We ran PBEsol on HSE06 geometries on interstitial O (charge 0; 5.3 Å into the amorphous InGaZnO4 from the interface; nearest its centre are O at 0.0 Å, O at 1.4 Å and Ga at 1.9 Å) in a stack of bilayer of a-Al2O3 on top of a-InGaZnO4 (remark: atoms' shifts narrowly missed their lab check; one small model of the interface; includes a wider rearrangement of the stack) and found that its initial-state contribution to the defect-induced O 1s binding-energy shift of an atom 1.4 Å from the defect's center is 1.14 eV, its initial-state contribution to the defect-induced Ga 2p binding-energy shift of an atom 1.9 Å from the defect's center is 0.12 eV, its initial-state contribution to the defect-induced In 3d binding-energy shift of an atom 2.3 Å from the defect's center is -0.03 eV, its initial-state contribution to the defect-induced O 1s binding-energy shift of an atom 2.6 Å from the defect's center is -0.13 eV, its initial-state contribution to the defect-induced O 1s binding-energy shift of an atom 2.7 Å from the defect's center is 0.00 eV and its initial-state contribution to the defect-induced O 1s binding-energy shift of an atom 2.8 Å from the defect's center is 0.19 eV.
When single Ga atom on freestanding monolayer 1H-MoSe2 with an O_Se substitutional defect in the upper face is calculated with RPBE on r²SCAN+rVV10 geometries (remark: the same calculation in r2SCAN+rVV10 missed its lab check), the binding energy at the most stable site, relative to the free atom (positive = bound) is 0.97 eV, the ΔETS for atom permeation, referenced to the gas-phase atom is 2.84 eV, the energy change from an adatom on the pristine sheet to the most stable site is -0.39 eV and the energy difference between the penetration transition state and an adatom on the pristine sheet, positive if the transition state is higher is 3.42 eV.
We ran HISS on Zn on Ti's site in anatase TiO2 [I41/amd] (net spin 1 μB at charge -1 and 0 μB at charge -2) (remark: one charge is never the lowest (negative U); the host also self-traps holes; such values missed their lab check) and found that its Franck-Condon photoionization energy for hole release from charge -1 is 3.38 eV.
When boron substituting for tin in inverse spinel SnZn2O4 [P4122, No. 91] (dopant-favourable growth limit, (Δμ_B, Δμ_Sn) = (-5, -3.41) eV with respect to the elements) is calculated with r²SCAN with HSE06 band edges (remark: not converged with the cell's size; not checked against measurements), the E_form at the VBM (q = +3) is 1.10 eV.
When the aqueous cleavage of the Si-O bond of Si(CH3)3-OH (a cluster model of a low-k organosilicate) by OH⁻ (plus 3 explicit H2O, etchant conc. 1 M, proceeding associatively) is calculated with ωB97M-V/SMD//B3LYP-D4 (remark: this method missed its lab check), the ΔG‡ at 25 °C (maximum rise in G from the reactants or any prior minimum) is 75.2 kJ mol⁻¹, the common logarithm of the transition-state theory (TST) rate per bond per second in 1 molar etchant at 25 °C is -0.4 and the log10 of the dilute-limit bimolecular TST rate constant per bond in M⁻¹ s⁻¹ at 25 °C is -0.4.
We ran r²SCAN on HSE06 geometries on a pair made of a substitutional silicon dopant and a substitutional boron dopant in C [Fd-3m, No. 227] (charge 0, spin 1/2, about C3v symmetry, nucleus: C with 4 C at 1.53 to 1.54 Å, 4.8 Å from the atom with the most spin, mean of 3 alike) and found that its Voronoi spin population of the atom is 0.007 electrons.
When bromine-doped cubic-phase ZnS (F-43m) (Br on 3.12% of S sites, 8.0×10²⁰ Br atoms per cm³) (periodic neutral impurities, r2SCAN lattice of the undoped host, spin-orbit coupling neglected) is calculated with LAK on r²SCAN geometries (remark: not checked against measurements), the v_doped/v_undoped (band velocity at the Fermi surface, supercell folding corrected) is 0.99, the Fermi-surface spectral weight of the unfolded band is 96 %, the relative Br weight in the band's Fermi-surface states is 1.9 % and the contribution of the replaced host atom to the band at the Fermi surface before doping is 1.7 %.
When silver hopping between interstitial positions in HfB2 [P6/mmm, No. 191] is calculated with r2SCAN, the magnetic moment of the silver atom in the minimum-energy configuration is 0 μ_B, the defect relaxation volume in the ground state is 29.2 Å³, the nearest silver-boron separation in the lowest-energy state is 2.06 Å and the nearest silver-hafnium separation in the lowest-energy state is 2.64 Å.
We ran collision-limit rate theory on PBE0-D3(BJ)//ωB97X-D3(BJ) on the vapor-phase ligand metathesis of TiH2I2 with AlH3 giving TiH3I and AlH2I (remark: not checked against measurements; no saddle was found, and the real rate may be far lower; the pair may be trapped as a complex) and found that its common logarithm of an upper bound on the second-order rate coefficient in cm³ molecule⁻¹ s⁻¹ at 100 °C in the infinite-pressure limit is -15.4, its common logarithm of an upper bound on the second-order rate coefficient in cm³ molecule⁻¹ s⁻¹ at 200 °C in the infinite-pressure limit is -13.9, its common logarithm of an upper bound on the second-order rate coefficient in cm³ molecule⁻¹ s⁻¹ at 300 °C in the infinite-pressure limit is -13.0 and its common logarithm of an upper bound on the second-order rate coefficient in cm³ molecule⁻¹ s⁻¹ at 400 °C in the infinite-pressure limit is -12.3.
We ran LAK on r²SCAN geometries on a Zn atom (bonded to 4 O; 2.27 Å from the defect) at interstitial H (charge +1; as a hydroxyl; nearest metals Zn at 2.3 Å, In at 2.7 Å, Zn at 2.8 Å, In at 2.9 Å and Zn at 3.0 Å) in amorphous In-Zn oxide (In:Zn = 1:2) (remark: such values missed their lab check; a learned potential made the glass; includes a lasting rearrangement of the glass) and found that its zinc-67 quadrupolar coupling C_Q is -24.0 MHz.
When an extra Ag atom in amorphous phosphosilicate with eight Si per P (charge state 0, averaged over cells) is calculated with r2SCAN (remark: the glass is a bond-switching model), the Bader atomic charge of Ag at the TS of the hop is 0.26 e, the saddle-point net spin moment for migration is 1 μ_B, the shortest interatomic distance to Ag at the migration transition state is 2.39 Å and the elastic strain energy of the glass network at the migration transition state is 0.65 eV.
When InSb (F-43m) with S replacing 3.12% of the Sb atoms (4.5×10²⁰ cm⁻³) (without spin-orbit coupling, r2SCAN+rVV10 cell size and shape kept as before doping, periodically spaced neutral dopants) is calculated with TASK on r²SCAN geometries (remark: the same calculation in HSE06 missed its lab check), the calculated band gap change of the undoped host at the same electron concentration in a jellium background is -0.009 eV.
We ran PBEsol on diffusion of the interstitial C along the coincidence interface of RhAl(110) with O-terminated α-quartz SiO2(0001) (near-coincidence 10:6 cell, rotated through 0°, SiO2 layer under 0.9% and -1.1% in-plane strain) (remark: the same calculation in r2SCAN missed its lab check; an idealized interface; metastable, as the host can rebuild around the defect) and found that its ΔE_seg (reference: same defect in bulk RhAl, negative = segregation favored) is -3.94 eV.
We ran r2SCAN on nitrogen substituting for oxygen in θ-Al2O3 [C2/m, No. 12] (charge state +2, 3-fold coordinated O site, C1 symmetry) and found that its d(N–O) at the defect is 1.399 Å and its net spin magnetic moment is 1 μ_B.
We ran r²SCAN+rVV10 on r²SCAN geometries on one impact of a neutral 75 eV Ar atom on clean Si(100)-p(2×2) with buckled dimers (perpendicular impact, aimed 1.79 Å laterally from a surface Si at the very top and 0.84 Å from a deeper Si 1.4 Å beneath the top, 0 K slab, at the instant of greatest force on the projectile) (remark: not checked against measurements; one trajectory, not a mean) and found that its potential energy relative to the slab at rest and the projectile at infinity is 21.18 eV.
When magnesium interstitial in amorphous Ta39Al14N47 (largest interstitial voids as initial sites, relaxed, arithmetic mean over sites) is calculated with r2SCAN (remark: a learned potential made the glass), the Bader charge of Mg at the transition state of the easiest hop is 1.69 e, the volume assigned to magnesium by Bader partitioning at the transition state of the lowest-activation-energy hop is 5.2 Å³, the magnetic moment of Mg at the saddle point of the jump with the lowest migration barrier is 0 μ_B and the first-neighbor distance of Mg at the saddle of the hop with the lowest activation energy is 2.05 Å.
We ran rev-vdW-DF2 on the reaction Ru(Me-amd)2(CO)2* → Ru(Me-amd)(CO)2* + Me-amd* on Al-terminated RuAl(100) precovered with 22.3 Ru per nm² (1.61 nm² cell, Me-amd: N,N'-dimethylacetamidinate) (remark: this method missed its lab check on clean surfaces' barriers; an adsorbed state may be short-lived; the surface itself rearranges; the layer rearranges into a higher form than its reference, and a lower one may exist; the search may have missed a lower arrangement of the layer; no saddle, as the path falls straight to the products) and found that its barrier along the proposed path, relative to the adsorbed reactant is 0.05 eV.
We ran rev-vdW-DF2 on a bilayer of GaSe-type Ga2SSe (S-Ga-Ga-Se from the bottom) on PtSe2 midway between AbC AccA and AbC BaaB stacking (sites lettered from the bottom, anions in capitals, strained to a common lattice) (remark: not checked against measurements; sensitive to the choice of valence shells) and found that its energy relative to AbC AccA stacking is 16.07 meV per unit cell and its interlayer spacing d (between the facing atomic planes) is 3.173 Å.
When the reaction Cu* + Br* + CO(g) → Cu vacancy + CuBr(CO)(g) at a top Cu atom (originally bonded to 3 Br) on CuBr surface with (110) orientation (1.78 nm² surface cell) is calculated with ωB97M-V//r²SCAN+rVV10 (remark: not checked against measurements; the whole slab distorted, so it may not be the real surface), the overall reaction energy per removed atom is 1.32 eV.
When the reaction 1/2 S2(g) → S(surface) on bare ZrN(100) following sulfur adsorption, 9.5 × 10¹⁴ cm⁻² S added (0.84 nm² surface cell) is calculated with RPBE//r²SCAN+rVV10 (remark: not checked against measurements; a rebuilt layer, which a real surface needn't reach; the slab may be too thin), the mean energy of reaction for building up this coverage from zero is -1.72 eV and the mean reaction energy between 7.2 nm⁻² and this coverage is -1.09 eV.
When the reaction SiH2Br2(g) → SiH2Br* + Br* (dissociative adsorption; SiH2Br goes to the Ge rest atom and Br to the Ge adatom) at an adatom and the nearest rest atom (bare Ge and bare Ge) on clean adatom-covered Ge(111)-(2×2) surface (1.66 nm² surface cell) is calculated with r²SCAN+rVV10 (remark: this method missed its lab check on barriers), the activation barrier relative to the adsorbed state is 0.26 eV, the ETS − E(separated reactants) is -0.18 eV, the ΔE‡_rev is 1.13 eV and the overall energy barrier (largest rise from any state to a later one) is 0.26 eV.
We ran r²SCAN on HSE06 geometries on Mg on Hf's site next to Ti on Hf's site in HfZrO4 [Pc] (polar orthorhombic phase, Hf and Zr in alternate (001) planes, charge -1, spin 1/2, about C1 symmetry, nucleus: Hf with 7 O at 2.02 to 2.28 Å, 2.28 Å from the atom with the most spin) (remark: this charge is never the stable one; the isotropic part lacks core polarization) and found that its A_iso(¹⁷⁷Hf) is -15.1 MHz and its ¹⁷⁷Hf anisotropic hyperfine parameter b (A∥ = a + 2b) is -0.73 MHz.
We ran LC-ωPBE-D3(BJ)/SMD//B3LYP-D4 on the aqueous cleavage of the Si-O bond of Si(C(CH3)3)(CH3)2-OSiH3 (a cluster model of a silylated oxide or low-k film) by water (3 additional explicit water molecules, pure water, direct pathway without an adduct) (remark: this method missed its lab check) and found that its ΔG‡ at 25 °C (maximum rise in G from the reactants or any prior minimum) is 164.1 kJ mol⁻¹ and its log10 of the per-bond transition state theory rate in s⁻¹ at 25 °C in pure H2O is -16.0.
We ran r²SCAN+rVV10 on the reaction SbH3(g) → SbH2* + H* (dissociative adsorption; SbH2 goes to the Ga atom and H to the P atom) at two bonded surface atoms (bare Ga and bare P) on bare GaP(110) (1.25 nm² supercell) and found that its ΔZPE‡ relative to the adsorbed pre-reaction complex is -0.09 eV, its zero-point energy correction to the transition-state energy relative to the separated reactants is -0.03 eV, its zero-point vibrational energy (ZPVE) correction to the adsorption energy prior to reaction is 0.06 eV and its ZPE contribution to the product energy relative to the separated reactants is 0.07 eV.
We ran HSE06 on an added C atom (bonded to 4 C at 1.66 to 1.73 Å; 2.0 Å into the 4H-SiC from the interface) at C on Si's site (charge 0; 2.0 Å into the 4H-SiC from the interface) in a stack of SiO2 on 4H-SiC(1-100) (remark: one small model of the interface) and found that its ground-state C partial charge from intrinsic atomic orbitals is 0.10 e.
When a missing oxygen atom near the interface of o-HfO2(100) on a-SiO2 (5.0 Å into the amorphous SiO2 from interface 1, total charge 0, reaction: Si-Si + H2O → Si-OH + H-Si) is calculated with RPBE (remark: one path at one site in one model; may include a change elsewhere in the stack; the start differs between HSE06 and r2SCAN; not checked against measurements), the ΔE‡ (forward) is 1.27 eV.
We ran PBEsol ΔSCF on r²SCAN+rVV10 geometries on a Cl atom (bonded to 3 La of the surface) of reacted Cl2 (split into 2 × Cl (on La)) on hydroxylated hexagonal La2O3(0001), with 10.0 OH per nm² (coverage 0.83 per nm²) (remark: its lab check passed, but had no case like this; one of several forms of this termination; the surface is metastable, as it has a lower form; other products may be lower; a little less sure, as it converged slowly) and found that its Cl 2p3/2 BE (vs. E_vac of the adsorbate-free surface, one-point calibration to experiment) is 202.08 eV.
We ran r²SCAN+rVV10 on r²SCAN geometries on one impact of a neutral 25 eV Ar atom on amorphous SiO2 functionalized with 2.1 trimethylsilyloxy and 2.1 OH groups per nm² (normal incidence, b(H) = 1.65 Å and b(O) = 0.92 Å, with H 1.5 Å above and O 1.2 Å below the top, Ts = 0 K) (remark: not checked against measurements; one trajectory, not a mean; a learned potential made the glass) and found that its post-impact energy change, relaxed slab holding the Ar plus departed species at rest, referenced to the pristine slab plus free projectile is 3.04 eV.
When the reactant-side complex along the gas-phase abstraction path from TiI4 + GeH3 to TiI3 + GeH3I (in the doublet electronic state) is calculated with ωB97X-D3(BJ), the entropy difference ΔS vs. free reactants (298 K, 1 bar) is -106.6 J/(mol K), the Hirshfeld charge of the first reactant fragment is 0.04 e and the excess of spin-up over spin-down electrons on the first reactant's atoms is 0.04.
When germanium substituting for aluminum in ordered In0.25Al0.75As [P-43m, No. 215] (alloy with ordered site occupancies) is calculated with HSE06 (remark: this method missed its lab check on levels), the photoluminescence linewidth at 300 K for recombination of a valence-band hole with the defect in charge state 0 is 0.26 eV.
When a single Bi atom adsorbed at the B step edge (triangular microfacet) of Ir(111) is calculated with r²SCAN+rVV10 (remark: this method missed its lab check on barriers; the program warned about an electronic state), the activation energy for adatom hopping on the upper terrace is 0.270 eV, the energy barrier for an adatom at the upper step edge to hop down to the lower terrace is 0.606 eV and the Schwoebel barrier for hopping over the step edge (descent saddle less terrace saddle) is 0.191 eV.
We ran optB88-vdW//rev-vdW-DF2 on MoO2Br2(ads) → MoO2Br(ads) + Br(ads) on Mo(110) at an Al precoverage of 14.3 nm⁻² (surface cell area 1.12 nm²) (remark: the same calculation in rev-vdW-DF2 missed its lab check on clean surfaces' barriers) and found that its transition-state energy relative to the gas-phase reactant is -3.76 eV and its ETS(covered) − ETS(clean), both relative to the gas phase is 1.36 eV.